| crystal | symmetry | case | theory | mean strain normal to the load axis [%] |
|---|---|---|---|---|
| Ti2InN | P63/mmc | +3% uniaxial strain along [0001] | LDA | -0.867 |
| wurtzite zinc sulphide | - | -1% uniaxial strain along [11-20] | GGA-PBEsol | 0.293 |
| lutetium (Lu) | No. 194 | -2.25% uniaxial strain along [0001] | GGA-PBE | 0.404 |
| ZrTiO4 | I-4m2 | -3% uniaxial strain along [001] | GGA-PBE | 0.948 |